Formula	Space group	Theory	Energy of formation [eV/atom]
TiZrSn2P2	P4mm, No. 99	PBEsol	-0.45